Computed values

crystal  symmetry  system  theory  remark  result
monoclinic BiSbTe$_3$  P2$_1$/m, monoclinic  holes  r2SCAN + SOC  The undoped crystal's own electrons and holes change the coefficient by 10 μV/K or more up to 10¹⁸ per cm³ at 300 K, up to 10²⁰ at 600 K and up to 10²⁰ at 900 K, and the second set's often at heavier doping and lower temperature too. Those values, of which some even have their sign reversed, hang on the gap, and on giving electrons and holes the same relaxation time. r2SCAN usually makes a gap too narrow. HSE06 gives these bands a gap of 0.33 eV  Seebeck coefficient at 600 K (doping 1e+18 per cm³) -26 μV/K; Seebeck coefficient at 600 K (doping 1e+19 per cm³) 76 μV/K; Seebeck coefficient at 600 K (doping 1e+20 per cm³) 259 μV/K; Seebeck coefficient at 600 K (doping 1e+21 per cm³) 98 μV/K
monoclinic Sn$_2$WO$_5$  P2$_1$/c, monoclinic  free carriers (electrons)  HSE  -  Seebeck coefficient at 600 K (doping 1e+18 per cm³) -663 μV/K; Seebeck coefficient at 600 K (doping 1e+19 per cm³) -465 μV/K; Seebeck coefficient at 600 K (doping 1e+20 per cm³) -268 μV/K; Seebeck coefficient at 600 K (doping 1e+21 per cm³) -85 μV/K
triclinic CaZrGeO$_5$  P-1, triclinic  holes  HSE06 + SOC  -  Seebeck coefficient at 600 K (doping 1e+18 per cm³) 808 μV/K; Seebeck coefficient at 600 K (doping 1e+19 per cm³) 609 μV/K; Seebeck coefficient at 600 K (doping 1e+20 per cm³) 411 μV/K; Seebeck coefficient at 600 K (doping 1e+21 per cm³) 212 μV/K
monoclinic Ba$_2$SiSe$_3$S  P2$_1$/m, monoclinic  holes  HSE06 + SOC  -  Seebeck coefficient at 600 K (doping 1e+18 per cm³) 648 μV/K; Seebeck coefficient at 600 K (doping 1e+19 per cm³) 450 μV/K; Seebeck coefficient at 600 K (doping 1e+20 per cm³) 254 μV/K; Seebeck coefficient at 600 K (doping 1e+21 per cm³) 76 μV/K
cubic Cd$_3$BeSe$_4$  P-43m, cubic  holes  r2SCAN + SOC  -  Seebeck coefficient at 600 K (doping 1e+18 per cm³) 702 μV/K; Seebeck coefficient at 600 K (doping 1e+19 per cm³) 504 μV/K; Seebeck coefficient at 600 K (doping 1e+20 per cm³) 310 μV/K; Seebeck coefficient at 600 K (doping 1e+21 per cm³) 148 μV/K
Cs2Te2  Pbam  electrons  HSE06 + SOC  -  Seebeck coefficient at 600 K (doping 1e+18 per cm³) -675 μV/K; Seebeck coefficient at 600 K (doping 1e+19 per cm³) -477 μV/K; Seebeck coefficient at 600 K (doping 1e+20 per cm³) -282 μV/K; Seebeck coefficient at 600 K (doping 1e+21 per cm³) -108 μV/K
monoclinic Zn$_2$P$_2$S$_6$  C2/m, monoclinic  holes  r2SCAN + SOC  -  Seebeck coefficient at 600 K (doping 1e+18 per cm³) 661 μV/K; Seebeck coefficient at 600 K (doping 1e+19 per cm³) 463 μV/K; Seebeck coefficient at 600 K (doping 1e+20 per cm³) 269 μV/K; Seebeck coefficient at 600 K (doping 1e+21 per cm³) 96 μV/K
monoclinic ordered Ba$_{0.2}$Ca$_{0.8}$Te  C2/m, monoclinic  free carriers (electrons)  HSE06 + SOC  -  Seebeck coefficient at 600 K (doping 1e+18 per cm³) -571 μV/K; Seebeck coefficient at 600 K (doping 1e+19 per cm³) -374 μV/K; Seebeck coefficient at 600 K (doping 1e+20 per cm³) -187 μV/K; Seebeck coefficient at 600 K (doping 1e+21 per cm³) -50 μV/K
orthorhombic HgZn$_2$S$_3$  Fdd2, orthorhombic  holes  HSE06 + SOC  -  Seebeck coefficient at 600 K (doping 1e+18 per cm³) 665 μV/K; Seebeck coefficient at 600 K (doping 1e+19 per cm³) 468 μV/K; Seebeck coefficient at 600 K (doping 1e+20 per cm³) 275 μV/K; Seebeck coefficient at 600 K (doping 1e+21 per cm³) 110 μV/K
SrNb6O16  Amm2  electrons  HSE06 + SOC  -  Seebeck coefficient at 600 K (doping 1e+18 per cm³) -648 μV/K; Seebeck coefficient at 600 K (doping 1e+19 per cm³) -450 μV/K; Seebeck coefficient at 600 K (doping 1e+20 per cm³) -256 μV/K; Seebeck coefficient at 600 K (doping 1e+21 per cm³) -79 μV/K
rhombohedral Ag$_3$BO$_3$  R-3c, rhombohedral  holes  HSE06 + SOC  -  Seebeck coefficient at 600 K (doping 1e+18 per cm³) 771 μV/K; Seebeck coefficient at 600 K (doping 1e+19 per cm³) 572 μV/K; Seebeck coefficient at 600 K (doping 1e+20 per cm³) 374 μV/K; Seebeck coefficient at 600 K (doping 1e+21 per cm³) 175 μV/K
orthorhombic Ag$_3$NbSe$_2$S$_2$  Cmm2, orthorhombic  holes  HSE06 + SOC  -  Seebeck coefficient at 600 K (doping 1e+18 per cm³) 636 μV/K; Seebeck coefficient at 600 K (doping 1e+19 per cm³) 440 μV/K; Seebeck coefficient at 600 K (doping 1e+20 per cm³) 260 μV/K; Seebeck coefficient at 600 K (doping 1e+21 per cm³) 115 μV/K
hexagonal MoS$_2$  P6$_3$/mmc, hexagonal  holes  HSE06 + SOC  -  Seebeck coefficient at 600 K (doping 1e+18 per cm³) 566 μV/K; Seebeck coefficient at 600 K (doping 1e+19 per cm³) 369 μV/K; Seebeck coefficient at 600 K (doping 1e+20 per cm³) 181 μV/K; Seebeck coefficient at 600 K (doping 1e+21 per cm³) 87 μV/K
glaserite-type K$_3$Na(SeO$_4$)$_2$  -  free carriers (electrons)  r2SCAN + SOC  -  Seebeck coefficient at 600 K (doping 1e+18 per cm³) -510 μV/K; Seebeck coefficient at 600 K (doping 1e+19 per cm³) -314 μV/K; Seebeck coefficient at 600 K (doping 1e+20 per cm³) -137 μV/K
monoclinic Ge(TeO$_3$)$_2$  P2$_1$/c, monoclinic  free carriers (electrons)  r2SCAN + SOC  -  Seebeck coefficient at 600 K (doping 1e+18 per cm³) -753 μV/K; Seebeck coefficient at 600 K (doping 1e+19 per cm³) -554 μV/K; Seebeck coefficient at 600 K (doping 1e+20 per cm³) -356 μV/K; Seebeck coefficient at 600 K (doping 1e+21 per cm³) -159 μV/K
hexagonal Ba$_3$Pt$_2$ZrO$_9$  P6$_3$/mmc, hexagonal  free carriers (electrons)  r2SCAN + SOC  The electrons are so heavy that they may hop rather than move in bands, which the calculation assumes  Seebeck coefficient at 600 K (doping 1e+18 per cm³) -812 μV/K; Seebeck coefficient at 600 K (doping 1e+19 per cm³) -613 μV/K; Seebeck coefficient at 600 K (doping 1e+20 per cm³) -416 μV/K; Seebeck coefficient at 600 K (doping 1e+21 per cm³) -222 μV/K
orthorhombic Ca$_3$BiP  Pnma, orthorhombic  free carriers (electrons)  r2SCAN + SOC  -  Seebeck coefficient at 600 K (doping 1e+18 per cm³) -571 μV/K; Seebeck coefficient at 600 K (doping 1e+19 per cm³) -375 μV/K; Seebeck coefficient at 600 K (doping 1e+20 per cm³) -195 μV/K; Seebeck coefficient at 600 K (doping 1e+21 per cm³) -77 μV/K
orthorhombic SrMgSn  Pnma, orthorhombic  holes  r2SCAN + SOC  The undoped crystal's own electrons and holes change the coefficient by 10 μV/K or more up to 10¹⁹ per cm³ at 300 K, up to 10²⁰ at 600 K and up to 10²⁰ at 900 K, and the second set's often at heavier doping and lower temperature too. Those values, of which some even have their sign reversed, hang on the overlap, and on giving electrons and holes the same relaxation time. r2SCAN can close a real gap. HSE06 gives these bands no gap  Seebeck coefficient at 600 K (doping 1e+18 per cm³) -43 μV/K; Seebeck coefficient at 600 K (doping 1e+19 per cm³) -28 μV/K; Seebeck coefficient at 600 K (doping 1e+20 per cm³) 76 μV/K; Seebeck coefficient at 600 K (doping 1e+21 per cm³) 47 μV/K
rhombohedral C  R-3m, rhombohedral  free carriers (electrons)  HSE06 + SOC  -  Seebeck coefficient at 600 K (doping 1e+18 per cm³) -5 μV/K; Seebeck coefficient at 600 K (doping 1e+19 per cm³) -12 μV/K; Seebeck coefficient at 600 K (doping 1e+20 per cm³) -53 μV/K
orthorhombic Y$_3$AsO$_7$  Cmcm, orthorhombic  holes  HSE06 + SOC  -  Seebeck coefficient at 600 K (doping 1e+18 per cm³) 657 μV/K; Seebeck coefficient at 600 K (doping 1e+19 per cm³) 459 μV/K; Seebeck coefficient at 600 K (doping 1e+20 per cm³) 266 μV/K; Seebeck coefficient at 600 K (doping 1e+21 per cm³) 105 μV/K
InSeF  C2/m  electrons  r2SCAN + SOC  -  Seebeck coefficient at 600 K (doping 1e+18 per cm³) -408 μV/K; Seebeck coefficient at 600 K (doping 1e+19 per cm³) -218 μV/K; Seebeck coefficient at 600 K (doping 1e+20 per cm³) -74 μV/K
orthorhombic AuAsTe  Pca2$_1$, orthorhombic  free carriers (electrons)  r2SCAN + SOC  The undoped crystal's own electrons and holes change the coefficient by 10 μV/K or more up to 10¹⁸ per cm³ at 600 K and up to 10¹⁹ at 900 K, and the second set's often at heavier doping and lower temperature too. Those values hang on the gap, and on giving electrons and holes the same relaxation time. r2SCAN usually makes a gap too narrow. HSE06 gives these bands a gap of 0.72 eV  Seebeck coefficient at 600 K (doping 1e+18 per cm³) -391 μV/K; Seebeck coefficient at 600 K (doping 1e+19 per cm³) -336 μV/K; Seebeck coefficient at 600 K (doping 1e+20 per cm³) -170 μV/K; Seebeck coefficient at 600 K (doping 1e+21 per cm³) -89 μV/K
monoclinic La$_2$O$_2$(O$_2$)  C2/m, monoclinic  free carriers (electrons)  r2SCAN + SOC  -  Seebeck coefficient at 600 K (doping 1e+18 per cm³) -674 μV/K; Seebeck coefficient at 600 K (doping 1e+19 per cm³) -476 μV/K; Seebeck coefficient at 600 K (doping 1e+20 per cm³) -283 μV/K; Seebeck coefficient at 600 K (doping 1e+21 per cm³) -116 μV/K
orthorhombic SrY$_2$GeN$_4$  Cmcm, orthorhombic  holes  HSE06 + SOC  -  Seebeck coefficient at 600 K (doping 1e+18 per cm³) 706 μV/K; Seebeck coefficient at 600 K (doping 1e+19 per cm³) 508 μV/K; Seebeck coefficient at 600 K (doping 1e+20 per cm³) 318 μV/K; Seebeck coefficient at 600 K (doping 1e+21 per cm³) 150 μV/K